Computed values

Compound & Space group & Case & Theory & Remark & Result \\
\hline
(100) Ir$_2$CoNi surface & I$\bar{4}$m2 & 3.6 Å thin film & DFT-PBEsol & - & N(E) within ~0.2 eV of E$_F$ 1.584 states/eV per atom; degree of spin polarisation around E$_F$ -30.32 %; maximum spin magnetic moment on a single atom 1.775 μB \\
TaPdTe2 & P21/c & sheet, 1 layer & vdW-DF3-opt2 & - & N(E) within ~0.2 eV of E$_F$ 0.509 states/eV per atom \\
ScMoB2 & Amm2 & (010) surface, 4.9 Å film & rev-vdW-DF2 & - & N(E) within ~0.2 eV of E$_F$ 0.956 states/eV per atom \\
(11$\bar{2}$0) LaY$_4$Se$_5$ surface & R$\bar{3}$m & 8.1 Å thin film & r2SCAN+D3(BJ) & - & N(E) within ~0.2 eV of E$_F$ 0.588 states/eV per atom \\
NiAlGe & F-43m & (110) surface, 7.9 Å film & r2SCAN+rVV10 & doubtful & N(E) within ~0.2 eV of E$_F$ 0.586 states/eV per atom \\
Ag3Cu2 & P4/nmm & (101) surface, 5.6 Å film & DFT (r2SCAN) & - & N(E) within ~0.2 eV of E$_F$ 0.273 states/eV per atom \\
(100) MgPt$_2$Al surface & I4/mmm & 8.2 Å thin film & vdW-DF3-opt2 & - & N(E) within ~0.2 eV of E$_F$ 0.373 states/eV per atom \\
(001) Mg$_4$Co surface & C2/c & 11.7 Å thin film & DFT (r2SCAN) & - & N(E) within ~0.2 eV of E$_F$ 0.467 states/eV per atom; degree of spin polarisation around E$_F$ -6.92 %; maximum spin magnetic moment on a single atom 1.361 μB \\
(010) SrRh$_2$Bi$_2$ surface & P2$_1$/m & 9.5 Å thin film & DFT-PBEsol & - & N(E) within ~0.2 eV of E$_F$ 0.740 states/eV per atom \\
(001) Ca$_4$Mg surface & P$\bar{4}$2$_1$c & 15.4 Å thin film & HISS & doubtful & N(E) within ~0.2 eV of E$_F$ 0.835 states/eV per atom \\
(11$\bar{2}$0) CrTiHfN$_3$ surface & P3m1 & 4.6 Å thin film & DFT (r2SCAN) & not the ground state & N(E) within ~0.2 eV of E$_F$ 0.368 states/eV per atom; degree of spin polarisation around E$_F$ 29.79 %; maximum spin magnetic moment on a single atom 3.363 μB \\
(100) LaAuAl surface & Imm2 & 4.6 Å thin film & hybrid DFT (HSE06) & - & N(E) within ~0.2 eV of E$_F$ 0.626 states/eV per atom \\
Ru2PtNiAl4 & R-3m & - & MS-B86bl & - & N(E) within ~0.2 eV of E$_F$ 0.377 states/eV per atom \\
TaCo & Cmcm & (110) surface, 4.2 Å film & DFT-PBEsol & - & N(E) within ~0.2 eV of E$_F$ 1.022 states/eV per atom \\
(010) Hf$_2$Co$_4$Ga$_3$ surface & C2/m & 8.6 Å thin film & hybrid DFT (HSE06) & - & N(E) within ~0.2 eV of E$_F$ 0.192 states/eV per atom; degree of spin polarisation around E$_F$ 84.62 %; maximum spin magnetic moment on a single atom 1.752 μB \\
La$_5$As$_4$Bi & I4/mmm & - & DFT-PBEsol & - & N(E) within ~0.2 eV of E$_F$ 0.104 states/eV per atom; G$_{VRH}$ 38.33 GPa; Young's modulus E in the Hill approximation 96.36 GPa; elastic constant C$_{11}$ 114.0 GPa; elastic constant C$_{12}$ 63.95 GPa; elastic constant C$_{13}$ 19.47 GPa \\
(100) WPtAu surface & P4/nmm & 6.9 Å thin film & DFT-PBEsol & - & N(E) within ~0.2 eV of E$_F$ 0.695 states/eV per atom \\
Zr$_2$Ge & - & (100) surface slab, around 10 Å in thickness & HISS & - & N(E) within ~0.2 eV of E$_F$ 0.762 states/eV per atom \\
(11$\bar{2}$0) SrCu$_2$Sn surface & R$\bar{3}$m & 8.9 Å thin film & WC & - & N(E) within ~0.2 eV of E$_F$ 0.366 states/eV per atom \\
Mg2Pd2In3 & C2/m & (100) surface, 9.1 Å film & optB88-vdW & - & N(E) within ~0.2 eV of E$_F$ 0.415 states/eV per atom \\
(001) ScMn$_4$P$_2$ surface & P4$_2$/mnm & 9.1 Å thin film & DFT (r2SCAN) & doubtful & N(E) within ~0.2 eV of E$_F$ 0.787 states/eV per atom \\
(100) La$_2$SbTe$_3$ surface & P4/nmm & 6.6 Å thin film & hybrid DFT (HSE06) & - & N(E) within ~0.2 eV of E$_F$ 0.418 states/eV per atom \\
(110) MgZrNi$_2$ surface & Fm$\bar{3}$m & 8.7 Å thin film & DFT (r2SCAN) & - & N(E) within ~0.2 eV of E$_F$ 0.675 states/eV per atom \\
(110) Pd$_4$P surface & I4$_1$/a & 3.6 Å thin film & DFT (r2SCAN) & - & N(E) within ~0.2 eV of E$_F$ 0.559 states/eV per atom \\
(100) Ru$_2$Si surface & C2/m & 4.9 Å thin film & MGGAC & - & N(E) within ~0.2 eV of E$_F$ 0.998 states/eV per atom \\
BaGa2Ge2 & I4/mmm & (100) surface, 17.8 Å film & HSE12s & - & N(E) within ~0.2 eV of E$_F$ 0.323 states/eV per atom \\
(100) BaAg$_2$Ge$_2$ surface & I4/mmm & 9.1 Å thin film & PBEsol+D3(BJ) & - & N(E) within ~0.2 eV of E$_F$ 0.421 states/eV per atom \\
CaAg$_2$GeSi & I4mm & - & DFT-PBEsol & - & N(E) within ~0.2 eV of E$_F$ 0.277 states/eV per atom; G$_{VRH}$ 38.42 GPa; Young's modulus E in the Hill approximation 99.97 GPa; elastic constant C$_{11}$ 135.3 GPa; elastic constant C$_{12}$ 38.78 GPa; elastic constant C$_{13}$ 65.89 GPa \\
MgPd8 & I4/mmm & - & hybrid DFT (HSE06) & - & N(E) within ~0.2 eV of E$_F$ 0.886 states/eV per atom \\
Ag$_4$Al & I4/m & - & WC & - & N(E) within ~0.2 eV of E$_F$ 0.285 states/eV per atom \\
TlFeS$_2$ & C2/m & - & DFT (LDA) & not the ground state; doubtful & N(E) within ~0.2 eV of E$_F$ 0.610 states/eV per atom \\
(110) ordered SrMg$_{0.5}$Zn$_{0.5}$ surface & P4/mmm & 8.2 Å thin film & DFT-PBEsol & doubtful & N(E) within ~0.2 eV of E$_F$ 1.038 states/eV per atom \\